Computed values

Within r2SCAN-D4//ωB97X-D3(BJ), the gas-phase dissociative electron attachment e⁻ + GeMe3(OCH2CF3) → GeMe3 + OCH2CF3⁻ (remark: not checked against measurements) is found to have a thermochemical threshold E_th(0 K) of 1.57 eV.
the gas-phase ion-pair dissociation e⁻ + GeClBr2 → GeBr2⁺ + Cl⁻ + e⁻ was studied in ωB97M-V//ωB97X-D3(BJ) (remark: not checked against measurements), where its thermochemical threshold E_th(0 K) equals 8.05 eV.
Within B2GP-PLYP-D3(BJ)//ωB97X-D3(BJ), the gas-phase dissociative electron attachment e⁻ + InBr3 → InBr2⁻ + Br (remark: not checked against measurements) is found to have a thermochemical threshold E_th(0 K) of -0.21 eV.
Within PBE0-D3(BJ)//ωB97X-D3(BJ), the gas-phase electron-impact dissociative ionization e + GeH2(NH2) → GeH(NH2)⁺ + H + 2e (remark: not checked against measurements) is found to have a thermochemical threshold E_th(0 K) of 10.35 eV.
Within ωB97M-V//ωB97X-D3(BJ), the gas-phase DEA reaction ZrCl3(NH2) + e⁻ → ZrCl2(NH2)⁻ + Cl (remark: not checked against measurements) is found to have a thermochemical threshold E_th(0 K) of 4.02 eV.
Within B2GP-PLYP-D3(BJ)//ωB97X-D3(BJ), the gas-phase ion-pair formation e⁻ + BMeBr2 → BMeBr⁺ + Br⁻ + e⁻ (remark: not checked against measurements) is found to have a thermochemical threshold E_th(0 K) of 7.68 eV.
Within B2GP-PLYP-D3(BJ)//ωB97X-D3(BJ), the gas-phase dissociative electron attachment e⁻ + Ge(OH)(Me-amd) → Ge(Me-amd)⁻ (rearranged) + OH (Me-amd: N,N'-dimethylacetamidinato) (remark: not checked against measurements) is found to have a thermochemical threshold E_th(0 K) of 4.17 eV.
Within ωB97M-V//ωB97X-D3(BJ), the gas-phase dissociative electron attachment e⁻ + Ru(dmpd) → Ru⁻ + dmpd (dmpd: 2,4-dimethylpentadienyl) (remark: not checked against measurements; an atom's spin-orbit lowering may be too small) is found to have a thermochemical threshold E_th(0 K) of 2.10 eV.
Within r2SCAN-D4//ωB97X-D3(BJ), the dissociative (e,2e) reaction of gas-phase SiF3Br leading to neutral SiF2Br and the F⁺ ion (remark: not checked against measurements) is found to have a thermochemical threshold E_th(0 K) of 24.17 eV.
the gas-phase ion-pair formation e⁻ + In(OMe)3 → In(OMe)2⁻ + OCH3⁺ (rearranged) + e⁻ was studied in r2SCAN-D4//ωB97X-D3(BJ) (remark: not checked against measurements), where its thermochemical threshold E_th(0 K) equals 7.52 eV.
the gas-phase dissociative ionization e⁻ + GeCl2(OEt) → GeCl(OEt)⁺ + Cl + 2 e⁻ was studied in B2GP-PLYP-D3(BJ)//ωB97X-D3(BJ) (remark: not checked against measurements), where its thermochemical threshold E_th(0 K) equals 11.29 eV.
dissociative electron attachment to gas-phase CH2CHO producing HCO⁻ and CH2 (parent molecule: vinoxy radical) was studied in PBE0-D3(BJ)//ωB97X-D3(BJ) (remark: not checked against measurements), where its thermochemical threshold E_th(0 K) equals 4.07 eV.
Within ωB97M-V//ωB97X-D3(BJ), the gas-phase ion-pair dissociation e⁻ + WSCl2 → WSCl⁺ + Cl⁻ + e⁻ (remark: not checked against measurements; a ground state's spin is unsure) is found to have a thermochemical threshold E_th(0 K) of 9.25 eV.
the gas-phase dissociative ionization e⁻ + HNEtMe → C2H5 + NHMe⁺ (rearranged) + 2 e⁻ (parent molecule: ethylmethylamine) was studied in PBE0-D3(BJ)//ωB97X-D3(BJ), where its thermochemical threshold E_th(0 K) equals 9.41 eV.
Within B2GP-PLYP-D3(BJ)//ωB97X-D3(BJ), SnF4⁻ formation by DEA to SnF4·THF with loss of THF in the gas phase (thf: tetrahydrofuran) (remark: not checked against measurements) is found to have a thermochemical threshold E_th(0 K) of -1.36 eV.
Within r2SCAN-D4//ωB97X-D3(BJ), the gas-phase dissociative electron attachment e⁻ + LaCl3(NCMe) → LaCl2(NCMe) + Cl⁻ (NCMe: acetonitrile) (remark: not checked against measurements) is found to have a thermochemical threshold E_th(0 K) of 1.33 eV.
the gas-phase ion-pair dissociation e⁻ + BHFCl → BHF⁺ + Cl⁻ + e⁻ was studied in r2SCAN-D4//ωB97X-D3(BJ) (remark: not checked against measurements), where its thermochemical threshold E_th(0 K) equals 9.81 eV.
the dissociative (e,2e) reaction of gas-phase SiFCl2 leading to neutral SiFCl and the Cl⁺ ion was studied in ωB97M-V//ωB97X-D3(BJ) (remark: not checked against measurements), where its thermochemical threshold E_th(0 K) equals 15.59 eV.
Within ωB97M-V//ωB97X-D3(BJ), the gas-phase ion-pair dissociation e⁻ + CoCl2(C2H4) → CoCl(C2H4)⁺ + Cl⁻ + e⁻ (remark: not checked against measurements) is found to have a thermochemical threshold E_th(0 K) of 7.64 eV.
Within ωB97M-V//ωB97X-D3(BJ), dissociative electron ionisation of an isolated Mo(CO)5(PH3) molecule into Mo(CO)5⁺, neutral PH3 and 2 outgoing electrons (remark: not checked against measurements; far from the other functionals) is found to have a thermochemical threshold E_th(0 K) of 9.22 eV.
the gas-phase dissociative electron attachment e⁻ + c-C4H2F6 → C4HF6⁻ (SMILES FC1(F)[CH]C(F)(F)C1(F)F) + H (parent molecule: 1,1,2,2,3,3-hexafluorocyclobutane) was studied in PBE0-D3(BJ)//ωB97X-D3(BJ) (remark: not checked against measurements), where its thermochemical threshold E_th(0 K) equals 1.27 eV.
the loss of O⁻ from TeO2(OH) on gas-phase electron attachment to leave neutral TeO(OH) was studied in B2GP-PLYP-D3(BJ)//ωB97X-D3(BJ) (remark: not checked against measurements), where its thermochemical threshold E_th(0 K) equals 1.02 eV.
the gas-phase dissociative ionization e⁻ + AlMe2(dmp) → AlMe(dmp)⁺ + CH3 + 2 e⁻ (dmp: 3-dimethylaminopropyl) was studied in r2SCAN-D4//ωB97X-D3(BJ) (remark: not checked against measurements), where its thermochemical threshold E_th(0 K) equals 8.15 eV.
the gas-phase dissociative ionization e⁻ + HfCl(OEt) → Hf(OEt)⁺ + Cl + 2 e⁻ was studied in CCSD(T)//ωB97X-D3(BJ) (remark: not checked against measurements; the spin-orbit correction may lower a closed shell slightly too much; spin-contaminated), where its thermochemical threshold E_th(0 K) equals 11.30 eV.